Calculations on HgCu₂GeTe₂Se₂ (C2, monoclinic) with r²SCAN+rVV10 yield a degree of elongation of the equilibrium particle shape of 1.01, a flatness of the crystal's equilibrium form of 1.076, a percentage of total facet area from the dominant form in the equilibrium morphology of 17 %, a surface energy weighted by Wulff facet area fractions of 0.49 J m⁻², a formation energy E_f of 5 nm NPs of -0.097 eV per atom and a sphericity Ψ of the equilibrium particle shape of 0.95. With DFT-r2SCAN, we obtain for Fe₂Sc₃Si₃ (Cmcm, orthorhombic) a degree of elongation of the equilibrium particle shape of 1.13, a flatness of the crystal's equilibrium form of 1.24, a percentage of total facet area from the dominant form in the equilibrium morphology of 22 %, a surface energy weighted by Wulff facet area fractions of 1.663 J m⁻², a formation energy E_f of 5 nm NPs of -0.462 eV per atom and a sphericity Ψ of the equilibrium particle shape of 0.94. With r²SCAN+rVV10, we obtain for Hg₂Ca (P6/mmm, hexagonal) a degree of elongation of the equilibrium particle shape of 1, a flatness of the crystal's equilibrium form of 1.268, a surface energy weighted by Wulff facet area fractions of 0.86 J m⁻², a formation energy E_f of 5 nm NPs of -0.379 eV per atom and a sphericity Ψ of the equilibrium particle shape of 0.95. Calculations on Ag₂GeTeS₂ (Imm2, orthorhombic) with r²SCAN+rVV10 yield a degree of elongation of the equilibrium particle shape of 1.06, a flatness of the crystal's equilibrium form of 1.068, a percentage of total facet area from the dominant form in the equilibrium morphology of 30 % and a surface energy weighted by Wulff facet area fractions of 0.42 J m⁻². Calculations on Ta₃Li₂N₅ (C2/m, monoclinic) with DFT-r2SCAN yield a degree of elongation of the equilibrium particle shape of 1.06, a flatness of the crystal's equilibrium form of 1.01, a percentage of total facet area from the dominant form in the equilibrium morphology of 22 %, a surface energy weighted by Wulff facet area fractions of 1.31 J m⁻², a formation energy E_f of 5 nm NPs of -1.186 eV per atom and a sphericity Ψ of the equilibrium particle shape of 0.87. With r²SCAN+rVV10, we obtain for BiCeSrBaO₆ (P-1, triclinic) a degree of elongation of the equilibrium particle shape of 1.11, a flatness of the crystal's equilibrium form of 1.12, a percentage of total facet area from the dominant form in the equilibrium morphology of 23 %, a surface energy weighted by Wulff facet area fractions of 0.84 J m⁻² and a formation energy E_f of 5 nm NPs of -2.635 eV per atom. With DFT-r2SCAN, we obtain for LaCoO3 (Pnma) a degree of elongation of the equilibrium particle shape of 1.01, a flatness of the crystal's equilibrium form of 1.03, a surface energy weighted by Wulff facet area fractions of 1.52 J m⁻², a formation energy E_f of 5 nm NPs of -2.408 eV per atom and a sphericity Ψ of the equilibrium particle shape of 0.93. With r²SCAN+rVV10, we obtain for LiCu4Zn8 (I4/mmm) a degree of elongation of the equilibrium particle shape of 1, a flatness of the crystal's equilibrium form of 1.054, a percentage of total facet area from the dominant form in the equilibrium morphology of 30 %, a surface energy weighted by Wulff facet area fractions of 1.48 J m⁻², a formation energy E_f of 5 nm NPs of 0.036 eV per atom and a sphericity Ψ of the equilibrium particle shape of 0.97. Calculations on ZnNi₂La₂ (Immm, orthorhombic) with r²SCAN+rVV10 yield a degree of elongation of the equilibrium particle shape of 1.11, a flatness of the crystal's equilibrium form of 1.052, a percentage of total facet area from the dominant form in the equilibrium morphology of 25 %, a surface energy weighted by Wulff facet area fractions of 1.12 J m⁻², a formation energy E_f of 5 nm NPs of -0.138 eV per atom and a sphericity Ψ of the equilibrium particle shape of 0.96. Calculations on lakargiite (ZrCaO₃) with DFT-r2SCAN yield a degree of elongation of the equilibrium particle shape of 1.04, a flatness of the crystal's equilibrium form of 1.01, a percentage of total facet area from the dominant form in the equilibrium morphology of 43 %, a surface energy weighted by Wulff facet area fractions of 1.356 J m⁻², a formation energy E_f of 5 nm NPs of -3.455 eV per atom and a sphericity Ψ of the equilibrium particle shape of 0.94. Calculations on ScOsB2 (Pnma) with DFT-r2SCAN yield a degree of elongation of the equilibrium particle shape of 1.03, a flatness of the crystal's equilibrium form of 1.16, a percentage of total facet area from the dominant form in the equilibrium morphology of 21 %, a surface energy weighted by Wulff facet area fractions of 2.515 J m⁻², a formation energy E_f of 5 nm NPs of -0.516 eV per atom and a sphericity Ψ of the equilibrium particle shape of 0.96. With r²SCAN+rVV10, we obtain for Ag₃GdTe₃ (R-3, rhombohedral) (remark: with most of the surface rearranged) a degree of elongation of the equilibrium particle shape of 1.143, a flatness of the crystal's equilibrium form of 1, a percentage of total facet area from the dominant form in the equilibrium morphology of 59 %, a surface energy weighted by Wulff facet area fractions of 0.45 J m⁻², a formation energy E_f of 5 nm NPs of -0.537 eV per atom and a sphericity Ψ of the equilibrium particle shape of 0.91. With r²SCAN+rVV10, we obtain for BiTl₂SbTe₄ (P2/m, monoclinic) a degree of elongation of the equilibrium particle shape of 1.01, a flatness of the crystal's equilibrium form of 1.16, a percentage of total facet area from the dominant form in the equilibrium morphology of 43 %, a surface energy weighted by Wulff facet area fractions of 0.34 J m⁻², a formation energy E_f of 5 nm NPs of -0.198 eV per atom and a sphericity Ψ of the equilibrium particle shape of 0.91. Calculations on Zr3Ta3N (Fd-3m) with DFT-r2SCAN yield a degree of elongation of the equilibrium particle shape of 1, a flatness of the crystal's equilibrium form of 1, a percentage of total facet area from the dominant form in the equilibrium morphology of 47 %, a surface energy weighted by Wulff facet area fractions of 1.974 J m⁻², a formation energy E_f of 5 nm NPs of -0.235 eV per atom and a sphericity Ψ of the equilibrium particle shape of 0.96. With r²SCAN+rVV10, we obtain for InNb2S4 (Imm2) a degree of elongation of the equilibrium particle shape of 1.09, a flatness of the crystal's equilibrium form of 4.136, a percentage of total facet area from the dominant form in the equilibrium morphology of 59 %, a surface energy weighted by Wulff facet area fractions of 0.44 J m⁻², a formation energy E_f of 5 nm NPs of -1.042 eV per atom and a sphericity Ψ of the equilibrium particle shape of 0.67. With DFT-r2SCAN, we obtain for MnFe6Ge6 (P6/mmm) a degree of elongation of the equilibrium particle shape of 1, a flatness of the crystal's equilibrium form of 1.03, a percentage of total facet area from the dominant form in the equilibrium morphology of 36 %, a surface energy weighted by Wulff facet area fractions of 1.28 J m⁻², a formation energy E_f of 5 nm NPs of 0.099 eV per atom and a sphericity Ψ of the equilibrium particle shape of 0.95. Calculations on CaPtP (Pmc21) with DFT-r2SCAN yield a degree of elongation of the equilibrium particle shape of 1.09, a flatness of the crystal's equilibrium form of 1.032, a percentage of total facet area from the dominant form in the equilibrium morphology of 29 %, a surface energy weighted by Wulff facet area fractions of 1.19 J m⁻², a formation energy E_f of 5 nm NPs of -1.105 eV per atom and a sphericity Ψ of the equilibrium particle shape of 0.95. With DFT-r2SCAN, we obtain for Ti6Co5Cu (Immm) a degree of elongation of the equilibrium particle shape of 1, a flatness of the crystal's equilibrium form of 1.01, a surface energy weighted by Wulff facet area fractions of 2.198 J m⁻², a formation energy E_f of 5 nm NPs of -0.096 eV per atom and a sphericity Ψ of the equilibrium particle shape of 0.92. Calculations on Si₂Te (Cmcm, orthorhombic) with optB86b-vdW yield a degree of elongation of the equilibrium particle shape of 1.21, a flatness of the crystal's equilibrium form of 2.971, a percentage of total facet area from the dominant form in the equilibrium morphology of 63 %, a surface energy weighted by Wulff facet area fractions of 0.39 J m⁻², a formation energy E_f of 5 nm NPs of 0.139 eV per atom and a sphericity Ψ of the equilibrium particle shape of 0.72. Calculations on AlNbIr₂ (P4/mmm, tetragonal) with DFT-r2SCAN yield a degree of elongation of the equilibrium particle shape of 1, a flatness of the crystal's equilibrium form of 1.07, a surface energy weighted by Wulff facet area fractions of 2.656 J m⁻², a formation energy E_f of 5 nm NPs of -0.569 eV per atom and a sphericity Ψ of the equilibrium particle shape of 0.96. Calculations on Ti₅ZrN₆ (C2/m, monoclinic) with DFT-r2SCAN yield a degree of elongation of the equilibrium particle shape of 1, a flatness of the crystal's equilibrium form of 1.001, a percentage of total facet area from the dominant form in the equilibrium morphology of 67 %, a surface energy weighted by Wulff facet area fractions of 1.47 J m⁻², a formation energy E_f of 5 nm NPs of -1.770 eV per atom and a sphericity Ψ of the equilibrium particle shape of 0.81. With r²SCAN+rVV10, we obtain for Al₅Au₃Zr₂ (Cmc2₁, orthorhombic) a degree of elongation of the equilibrium particle shape of 1.02, a flatness of the crystal's equilibrium form of 1.047, a percentage of total facet area from the dominant form in the equilibrium morphology of 23 %, a surface energy weighted by Wulff facet area fractions of 1.67 J m⁻², a formation energy E_f of 5 nm NPs of -0.348 eV per atom and a sphericity Ψ of the equilibrium particle shape of 0.95. With r²SCAN+rVV10, we obtain for PtHgCs₂Br₆ (I4/mmm, tetragonal) a degree of elongation of the equilibrium particle shape of 1, a flatness of the crystal's equilibrium form of 1.11, a percentage of total facet area from the dominant form in the equilibrium morphology of 54 %, a surface energy weighted by Wulff facet area fractions of 0.23 J m⁻², a formation energy E_f of 5 nm NPs of -1.056 eV per atom and a sphericity Ψ of the equilibrium particle shape of 0.93. With r²SCAN+rVV10, we obtain for La₂SiO₅ (P2₁/c, monoclinic) a degree of elongation of the equilibrium particle shape of 1.082, a flatness of the crystal's equilibrium form of 1.1, a percentage of total facet area from the dominant form in the equilibrium morphology of 23 %, a surface energy weighted by Wulff facet area fractions of 1.08 J m⁻², a formation energy E_f of 5 nm NPs of -3.525 eV per atom and a sphericity Ψ of the equilibrium particle shape of 0.92. With r²SCAN+rVV10, we obtain for InHgCuTe₃ (Cm, monoclinic) a degree of elongation of the equilibrium particle shape of 1.11, a flatness of the crystal's equilibrium form of 1.026, a surface energy weighted by Wulff facet area fractions of 0.42 J m⁻², a formation energy E_f of 5 nm NPs of -0.167 eV per atom and a sphericity Ψ of the equilibrium particle shape of 0.93. With DFT-r2SCAN, we obtain for C40 TaSi₂ (P6₄22, hexagonal) a degree of elongation of the equilibrium particle shape of 1.08, a flatness of the crystal's equilibrium form of 1, a surface energy weighted by Wulff facet area fractions of 2.06 J m⁻², a formation energy E_f of 5 nm NPs of -0.227 eV per atom and a sphericity Ψ of the equilibrium particle shape of 0.95. With DFT-r2SCAN, we obtain for WMg₂N₃ (C2/c, monoclinic) a degree of elongation of the equilibrium particle shape of 1.13, a flatness of the crystal's equilibrium form of 1.57, a percentage of total facet area from the dominant form in the equilibrium morphology of 41 %, a surface energy weighted by Wulff facet area fractions of 1.205 J m⁻², a formation energy E_f of 5 nm NPs of -0.815 eV per atom and a sphericity Ψ of the equilibrium particle shape of 0.86. Calculations on Ni₂W (Immm, orthorhombic) with DFT-r2SCAN yield a degree of elongation of the equilibrium particle shape of 1.01, a flatness of the crystal's equilibrium form of 1.08, a percentage of total facet area from the dominant form in the equilibrium morphology of 37 %, a surface energy weighted by Wulff facet area fractions of 2.92 J m⁻², a formation energy E_f of 5 nm NPs of 0.245 eV per atom and a sphericity Ψ of the equilibrium particle shape of 0.94. Calculations on Sn₄NiSr (Cmcm, orthorhombic) with r²SCAN+rVV10 yield a degree of elongation of the equilibrium particle shape of 1.12, a flatness of the crystal's equilibrium form of 1.075, a percentage of total facet area from the dominant form in the equilibrium morphology of 23 %, a surface energy weighted by Wulff facet area fractions of 0.64 J m⁻², a formation energy E_f of 5 nm NPs of -0.226 eV per atom and a sphericity Ψ of the equilibrium particle shape of 0.95. Calculations on Sc₃TeS (Pnma, orthorhombic) with DFT-r2SCAN yield a degree of elongation of the equilibrium particle shape of 1.27, a flatness of the crystal's equilibrium form of 1.02, a percentage of total facet area from the dominant form in the equilibrium morphology of 52 %, a surface energy weighted by Wulff facet area fractions of 0.844 J m⁻², a formation energy E_f of 5 nm NPs of -1.231 eV per atom and a sphericity Ψ of the equilibrium particle shape of 0.90. Calculations on Sc₄AsTe₃ (Cmmm, orthorhombic) with r²SCAN+rVV10 yield a degree of elongation of the equilibrium particle shape of 1.07, a flatness of the crystal's equilibrium form of 1.01, a percentage of total facet area from the dominant form in the equilibrium morphology of 68 %, a surface energy weighted by Wulff facet area fractions of 0.60 J m⁻² and a formation energy E_f of 5 nm NPs of -1.276 eV per atom. With r²SCAN+rVV10, we obtain for Cu₃SiSe₄ (I-42m, tetragonal) a degree of elongation of the equilibrium particle shape of 1.02, a flatness of the crystal's equilibrium form of 1, a percentage of total facet area from the dominant form in the equilibrium morphology of 35 %, a surface energy weighted by Wulff facet area fractions of 0.63 J m⁻², a formation energy E_f of 5 nm NPs of -0.249 eV per atom and a sphericity Ψ of the equilibrium particle shape of 0.96.